Calculated properties

DFT-PBEsol predicts that PrPtPdMg [P63mc] has an E_f of -0.78 eV per atom.
DFT-r2SCAN gives Co7Ir [P4/mmm] (remark: doubtful: it includes the strain energy of another functional's geometry) an E_f of 0.01 eV per atom.
PET-MAD-S 1.6 (machine-learned potential) gives Mg4Zn3CdTe8 [C2] an E_f of -0.83 eV per atom.
revTPSS gives Pt8Cd [I4/mmm] (remark: doubtful: it includes the strain energy of another functional's geometry) an E_f of -0.08 eV per atom.